Simulation summary

TaW₆Mo (P2/m) by PET-OMAD-S (machine-learned potential) -> bulk elastic modulus 275 GPa
ordered Sn₀.₂₅Si₀.₇₅ (P-4m2), at the lattice parameters of GeSi₃ by AM05 -> bulk elastic modulus 118 GPa
Mg₂HgSeTe₂ (P3m1) by DFT (PBEsol) -> bulk elastic modulus 40 GPa
Hf₂Pd (I4/mmm) by PET-OMat-S (machine-learned potential) -> bulk elastic modulus 130 GPa
TiSiO₄ (I-4) by MACE-MPA-0+D3(BJ) (machine-learned potential) -> bulk elastic modulus 15 GPa
LaPtBi (F-43m), at the lattice parameters of DyPtBi by DFT (PBEsol) -> bulk elastic modulus 133 GPa
SrHgF₃ (R3c) by PET-MAD-S 1.6 (machine-learned potential) -> bulk elastic modulus 48 GPa
Li2AgSn (Fm-3m) by rVV10 -> bulk elastic modulus 41 GPa
Fe (Fm-3m) by PET-OMat-S (machine-learned potential) -> bulk elastic modulus 108 GPa; vs lab value: Fe (Im-3m): bulk modulus = 168.3 GPa (isothermal)
ScSi₃ (Pm-3m) by DFT (LDA) -> bulk elastic modulus 104 GPa
La₃ScGe₃ (P-6m2) by SevenNet-l3i5 (machine-learned potential) -> bulk elastic modulus 51 GPa
AgGaCl₄ (C2/m) by MACE-MPA-0+D3(BJ) (machine-learned potential) -> bulk elastic modulus 18 GPa
BaCuGaH₆ (F-43m) by PET-OMat-S (machine-learned potential) -> bulk elastic modulus 54 GPa
Cu2Mn2AsSb (P21/m) by SevenNet-0 (machine-learned potential) -> bulk elastic modulus 54 GPa
rock-salt TiN (Fm-3m) by DFT (PBE) -> bulk elastic modulus 279 GPa; vs lab value: bulk modulus = 292 GPa
HfZrGe2 (P4/mmm) by DFT (PBE) -> bulk elastic modulus 114 GPa